{"formula": "NaBa3Cu2Se3F3", "sg": "Pmmn, orthorhombic", "case": "(101) facet", "xc": "r²SCAN", "surface energy γ [J/m²]": 0.46}
{"formula": "Ba2MoO5", "sg": "Pnma", "xc": "r2SCAN+U", "enthalpy of formation [eV atom⁻¹]": -2.77}
{"formula": "HoCoSn", "sg": "Pnma, orthorhombic", "case": "(101) facet", "xc": "r²SCAN", "surface energy γ [J/m²]": 1.10}
{"formula": "Ni5Zn2B2As", "sg": "P4/mbm, tetragonal", "case": "(110) facet, slab: large", "xc": "RPBE", "RPBE ΔE_ads(*H) [eV]": -0.05, "RPBE-calculated adsorption energy E_ads for CO [eV]": -0.79, "DFT-RPBE adsorption energy of atomic hydrogen minus that of CO [eV]": 0.74}
{"formula": "V2CSe2", "sg": "P-3m1, trigonal", "case": "(0001) facet", "xc": "r²SCAN", "workfunction [eV]": 5.12}
{"formula": "TiSb2", "sg": "C2/m, monoclinic", "xc": "GGA-PBEsol", "density ρ [g/cm3]": 7.43, "energy above the lowest-energy combination of other phases [meV/atom]": 112, "density of states at the Fermi energy [per eV per atom]": 0.40}
{"formula": "Ca2TiSiO6", "sg": "P21/c", "xc": "r²SCAN", "net magnetization [μB per atom]": 0.00}
{"formula": "Nd3Cu3Sb4", "sg": "I-43d, cubic", "xc": "r2SCANh", "remark": "4f levels left out", "computed band gap [eV]": 0.62}
{"formula": "ScInSe3", "sg": "R3m, rhombohedral", "xc": "r²SCAN", "electronic part of the relative permittivity at the r²SCAN level": 8.14}
{"formula": "Rb2Pt3SnTe6", "sg": "R-3m, rhombohedral", "xc": "vdW-DF-cx", "net magnetization [μB per atom]": 0.00}
{"formula": "Tl2Ba2Cu3F12", "sg": "Pn-3, cubic", "xc": "r2SCAN, with faces that a learned potential relaxed and DFT didn't", "5 nm particle formation energy from slabs optimized with a machine learning potential rather than DFT [eV atom⁻¹]": -2.558}
{"formula": "HfVN2", "sg": "I4_1/amd, tetragonal", "xc": "r²SCAN", "density ρ [g/cm3]": 10.02, "cohesive energy [eV atom⁻¹]": 6.80}
{"formula": "Y4Ga2N", "sg": "I4/mmm, tetragonal", "case": "neutral vacancy on the nitrogen sublattice", "xc": "r²SCAN", "vacancy-induced change in total magnetic moment [μB]": 0.00}
{"formula": "HfTi2Ta2C4As", "sg": "P6_3/mmc, hexagonal", "xc": "GGA-PBEsol", "volume per atom [Å^3/atom]": 11.9}
{"formula": "AgRh2O4", "sg": "R-3m, rhombohedral", "xc": "r2SCAN+rVV10", "volume per atom [Å^3/atom]": 11.9}
{"formula": "BaLaHOF2", "sg": "R-3m, rhombohedral", "xc": "r2SCAN+rVV10", "shear elastic modulus [GPa]": 35, "Young's modulus [GPa]": 91}
{"formula": "LiBaSr2CuSc2O5Te2", "sg": "I-4m2, tetragonal", "xc": "HSE", "computed direct band gap [eV]": 3.13, "bandgap calculated with spin–orbit coupling (SOC) [eV]": 2.74}
{"formula": "SbAs2I9", "sg": "P3", "case": "Ge on As's site", "xc": "the study of a defect (r2SCAN+rVV10, against HSE06's band edges, with one trapped carrier's self-interaction removed)", "defect formation energy E_f (EF at midgap, most favorable chemical potentials) [eV]": -0.08}
{"formula": "GaSiTe", "sg": "P6_3mc, hexagonal", "xc": "r2SCAN+D4", "enthalpy of formation [eV atom⁻¹]": -0.26}
{"formula": "ScIn2GaO6", "sg": "Pna2_1, orthorhombic", "xc": "r²SCAN", "shear elastic modulus [GPa]": 60, "Young's modulus [GPa]": 160}
{"formula": "ordered Hg0.25Zn0.75Te", "sg": "I-42m, tetragonal", "xc": "the study of doping limits (r2SCAN+rVV10, against HSE06's band edges)", "p-type doping limit above the VBM [eV]": -0.52, "EC − EF at the n-type doping limit [eV]": 0.44}
{"formula": "Pd5Cu2Ga", "sg": "Pbam", "case": "(201) surface", "xc": "r²SCAN", "surface energy γ [J/m²]": 1.49}
{"formula": "LaZn3As3", "sg": "R-3, rhombohedral", "case": "(11-26) facet", "xc": "r²SCAN", "surface energy γ [J/m²]": 0.67}
{"formula": "Ag16BiAl7B8Se32", "sg": "P-4, tetragonal", "xc": "r2SCANh", "enthalpy of formation [eV atom⁻¹]": -0.42}
{"formula": "Ir36Zn36B", "sg": "P3m1, trigonal", "xc": "r²SCAN", "enthalpy of formation [eV atom⁻¹]": -0.20}
{"formula": "Be4AlSi2C4N", "sg": "P3m1", "xc": "HSE", "computed band gap [eV]": 2.13}
{"formula": "Re8Al7Si9", "sg": "P4mm, tetragonal", "xc": "r²SCAN", "net magnetization [μB per atom]": 0.00}
{"formula": "NaNi2SnTe2", "sg": "P6_3/mmc, hexagonal", "xc": "r²SCAN", "remark": "the magnetic order is undecided", "net magnetization [μB per atom]": 0.00}
{"formula": "Mg2ZnTe3O12", "sg": "P-31m", "xc": "HSE", "net magnetization [μB per atom]": 0.00}
{"formula": "Ni2Ir3Zn3", "sg": "Cmmm, orthorhombic", "xc": "r²SCAN", "remark": "the magnetic order is undecided", "net magnetization [μB per atom]": 0.10}
{"formula": "Pt3Tl", "sg": "P6_3/mmc, hexagonal", "xc": "r²SCAN", "B0 [GPa]": 191}
{"formula": "InTa4S8", "sg": "R3m", "xc": "r²SCAN", "volume per atom [Å^3/atom]": 20.1}